Calculated properties

rev-vdW-DF2 predicts that SiH2Cl2 adsorbed on the clean Mo(110) surface (not dissociated, surface concentration 0.89E14 cm-2) (remark: at best metastable, as a reacted form is lower in r2SCAN+rVV10) has a closest bonding distance of adsorbate Si to surface Mo of 2.50 Å.